Simulation summary

The Sn$_{Ga}$–C$_{O}$ center in beta-gallium oxide (space group No. 12) (charge +1, at a 3-fold site of O and a 6-fold site of Ga, Cs symmetry) was studied in DFT-r2SCAN, where its C–O bond length at the defect equals 1.579 Å and its total spin magnetic moment equals 0 μB.
A C atom (in CO; bonded to O, and to Ni of the surface) of reacted Cr(CO)6 (split into C5CrO5 (on Ni and Si) and CO (on Ni)) on bare NiSi (010) substrate (Pnma axes, b < a, c) (surface concentration Γ = 0.89 nm⁻²) was studied in r²SCAN+rVV10 (remark: the thin slab distorts; the surface is metastable, as it has a lower form; other products may be lower), where its bond length d(C-O) equals 1.14 Å, its C(adsorbate)-Ni(surface) bond distance equals 1.79 Å and its Δz above the uppermost heavy atom of the adsorbate-free surface equals 1.9 Å.
Within r²SCAN+rVV10, a C atom (in CO; bonded to O, and to 3 Rh of the surface; one of 2 alike) of reacted Mo(CO)6 (split into C4MoO4 (on Rh) and 2 × CO (on Rh)) on bare Rh(111) slab (surface concentration Γ = 1.01 nm⁻²) (remark: other products may be lower) is found to have a bond length d(C-O) of 1.18 Å, a d$_{min}$(C_ads–Rh_surf) of 2.04 Å, a distance from C to the farthest surface Rh atom bonded to it of 2.09 Å and a Δz above the uppermost heavy atom of the adsorbate-free surface of 1.4 Å.
A C atom (bonded to O and 2 C, and to O of the surface) of intact adsorbed hexafluoroacetylacetone (enol) on monoclinic ZrO$_2$($\bar{1}$11) hydroxylated to 4.5 bridged OH groups/nm² (surface concentration Γ = 0.75 nm⁻²) was studied in r²SCAN+rVV10 (remark: at best metastable, as a reacted form is lower; a bond of the surface opens), where its bond length d(C-O) equals 1.36 Å, its minimum bond distance r$_{min}$(C–C) equals 1.50 Å, its maximum C–C bond length equals 1.55 Å, its C(adsorbate)-O(surface) bond distance equals 1.47 Å and its Δz above the uppermost heavy atom of the adsorbate-free surface equals 1.3 Å.
A C atom (in CO; bonded to O, and to 3 W of the surface) of the adsorbed product of the step Mo(CO)6 → Mo(CO)5* + CO* on bare W(110) slab (surface concentration Γ = 0.88 nm⁻²) was studied in r²SCAN+rVV10 (remark: the product may have lower forms), where its bond length d(C-O) equals 1.27 Å, its d$_{min}$(C_ads–W_surf) equals 1.95 Å, its distance from C to the farthest surface W atom bonded to it equals 2.37 Å and its Δz above the uppermost heavy atom of the adsorbate-free surface equals 1.4 Å.
Within r²SCAN+rVV10, a C atom (bonded to O and Cr, and to Ni of the surface; one of 2 alike) of intact adsorbed Cr(CO)6 on pristine NiAl (110) facet (surface concentration Γ = 1.08 nm⁻²) (remark: at best metastable, as a reacted form is lower) is found to have a bond length d(C-O) of 1.24 Å, a bond length d(C-Cr) of 2.09 Å, a C(adsorbate)-Ni(surface) bond distance of 1.82 Å and a Δz above the uppermost heavy atom of the adsorbate-free surface of 1.6 Å.
Within r²SCAN+rVV10, a C atom (in C5O5W; bonded to O and W, and to 2 Co of the surface) of reacted W(CO)6 (split into C5O5W (on Co) and CO (on Co)) on bare Co(0001) (coverage 1.19 per nm²) (remark: other products may be lower) is found to have a bond length d(C-O) of 1.21 Å, a bond length d(C-W) of 2.11 Å, a d$_{min}$(C_ads–Co_surf) of 1.95 Å, a distance from C to the farthest surface Co atom bonded to it of 2.38 Å and a Δz above the uppermost heavy atom of the adsorbate-free surface of 1.7 Å.
Within r²SCAN+rVV10, a C atom (bonded to O and Mo; one of 3 alike) of intact adsorbed Mo(CO)6 on bare Mo(110) slab (surface concentration Γ = 0.89 nm⁻²) (remark: partly dissociated, with a bond stretched by over 18%) is found to have a bond length d(C-O) of 1.14 Å, a bond length d(C-Mo) of 2.00 Å and a Δz above the uppermost heavy atom of the adsorbate-free surface of 3.6 Å.
Within r²SCAN+rVV10, a C atom (bonded to O and Ru, and to 3 Ru of the surface; one of 3 alike) of intact adsorbed tricarbonyl(2,3-dimethylbutadiene)ruthenium on bare Ru(0001) (coverage 0.99 per nm²) (remark: at best metastable, as a reacted form is lower) is found to have a bond length d(C-O) of 1.25 Å, a bond length d(C-Ru) of 2.00 Å, a d$_{min}$(C_ads–Ru_surf) of 2.14 Å, a distance from C to the farthest surface Ru atom bonded to it of 2.28 Å and a Δz above the uppermost heavy atom of the adsorbate-free surface of 1.6 Å.
A C atom (in a molecule with no bond to the surface; bonded to O and 2 C; one of 2 alike) of intact adsorbed hexafluoroacetylacetone (enol) on amorphous SiO2 with 4.1 Si-CH3 per nm² (coverage 0.69 per nm²) was studied in r²SCAN+rVV10 (remark: one small patch, and a learned potential made the glass; at best metastable, as a reacted form is lower), where its bond length d(C-O) equals 1.23 Å, its minimum bond distance r$_{min}$(C–C) equals 1.43 Å, its maximum C–C bond length equals 1.54 Å and its Δz above the uppermost heavy atom of the adsorbate-free surface equals -0.6 Å.
Within r²SCAN+rVV10, a C atom (bonded to O and Co, and to 2 Ru and Al of the surface; one of 3 alike) of intact adsorbed dicobalt hexacarbonyl tert-butylacetylene on bare RuAl(110) (coverage 1.00 per nm²) (remark: at best metastable, as a reacted form is lower) is found to have a bond length d(C-O) of 1.24 Å, a bond length d(C-Co) of 1.99 Å, a d$_{min}$(C_ads–Ru_surf) of 2.06 Å, a distance from C to the farthest surface Ru atom bonded to it of 2.20 Å, a C(adsorbate)-Al(surface) bond distance of 2.22 Å and a Δz above the uppermost heavy atom of the adsorbate-free surface of 1.5 Å.
A C atom (bonded to O and 2 C) of intact adsorbed hexafluoroacetylacetone (enol) on InGaZnO$_4$ (amorphous, 6.9 surface OH per nm²) (surface concentration Γ = 0.86 nm⁻²) was studied in r²SCAN+rVV10 (remark: one small patch, and a learned potential made the glass; the surface is metastable, as it has a lower form; at best metastable, as a reacted form is lower; a bond of the surface opens), where its bond length d(C-O) equals 1.33 Å, its minimum bond distance r$_{min}$(C–C) equals 1.33 Å, its maximum C–C bond length equals 1.51 Å and its Δz above the uppermost heavy atom of the adsorbate-free surface equals 1.2 Å.
A C atom (in CO; bonded to O, and to Ir of the surface) of reacted COS (split into CO (on Ir) and S (on Ir)) on bare Ir(111) slab (surface concentration Γ = 0.98 nm⁻²) was studied in r²SCAN+rVV10 (remark: other products may be lower), where its bond length d(C-O) equals 1.15 Å, its C(adsorbate)-Ir(surface) bond distance equals 1.83 Å and its Δz above the uppermost heavy atom of the adsorbate-free surface equals 2.1 Å.
Within PBEsol at r²SCAN's lattice, the Sc$_{Hf}$–C$_{O}$ center in o-hafnium oxide (space group No. 29) (net charge -1, oxygen site of coordination number 3, defect symmetry C1) (remark: the structure may be metastable in r2SCAN) is found to have a C–O bond length at the defect of 1.517 Å.
Within r²SCAN+rVV10, a C atom (bonded to O and 2 C) of intact adsorbed acetylacetone (enol) on bare (0001)-oriented β-Si$_3$N$_4$ surface (surface concentration Γ = 0.67 nm⁻²) (remark: the surface is metastable, as it has a lower form; at best metastable, as a reacted form is lower) is found to have a bond length d(C-O) of 1.28 Å, a minimum bond distance r$_{min}$(C–C) of 1.45 Å, a maximum C–C bond length of 1.48 Å and a Δz above the uppermost heavy atom of the adsorbate-free surface of 2.0 Å.
Within r²SCAN+rVV10, a C atom (in CO; bonded to O, and to 3 Cu of the surface) of reacted tricarbonyl(1,3-cyclohexadiene)ruthenium (split into C8H8O2Ru (on Cu) and CO (on Cu)) on bare Cu(111) slab (surface concentration Γ = 1.14 nm⁻²) (remark: other products may be lower) is found to have a bond length d(C-O) of 1.17 Å, a d$_{min}$(C_ads–Cu_surf) of 2.01 Å, a distance from C to the farthest surface Cu atom bonded to it of 2.03 Å and a Δz above the uppermost heavy atom of the adsorbate-free surface of 1.5 Å.
Within r²SCAN+rVV10, a C atom (in C2F3O2; bonded to 2 O and C) of reacted CF3COOH (split into C2F3O2 (on Ti) and H (on N)) on bare TiN(100) (coverage 0.86 per nm²) (remark: other products may be lower) is found to have a bond length d(C-O) of 1.25 Å, a length of the C–C bond of 1.55 Å and a Δz above the uppermost heavy atom of the adsorbate-free surface of 2.6 Å.
Within r²SCAN+rVV10, a C atom (in C3H6O; bonded to O and 2 C, and to Si of the surface) of reacted acetone (inserted into a surface Si-Si bond) on Cl-terminated Si(100)-(2×1) (one Cl per dimer atom) (surface concentration Γ = 0.85 nm⁻²) (remark: other products may be lower) is found to have a bond length d(C-O) of 1.45 Å, a minimum bond distance r$_{min}$(C–C) of 1.51 Å, a maximum C–C bond length of 1.52 Å, a C(adsorbate)-Si(surface) bond distance of 1.90 Å and a Δz above the uppermost heavy atom of the adsorbate-free surface of -0.3 Å.